Simulation summary

- BRh2Zn (Cmcm), (110)-oriented surface, 11.2 Å thick film: HISS work function φ 4.05 eV